When monoclinic Co2Cu in P2/m is calculated with DFT-PBEsol, the lattice parameter along the a axis is 4.326 Å, the unit-cell edge length b is 2.451 Å, the unit-cell parameter c is 6.061 Å, the density ρ is 9.380 g/cc, the average nearest-neighbor distance is 2.439 Å and the β angle of the conventional unit cell is 91.49 deg.